When a Pca2_1 Hf0.5Zr0.5O2 (011) slab in vacuum (8 cation layers) (polar axis c, Hf and Zr in alternate planes, with 2 × (F⁻ added on the positive face and O replaced by F on the negative face) per 37 Å² cell) is calculated with r²SCAN+rVV10 (remark: not checked against measurements; it may have no barrier to the lower form; only metastable), the polar displacement in the middle of the film as a fraction of the bulk value, along the bulk displacement direction is 192 %, the abs. IP polar displacement, cations vs. anions, film center is 0.382 angstrom and the relative cation–anion displacement at the centre of the film (positive for cations shifted towards the positive surface) is 0.400 angstrom.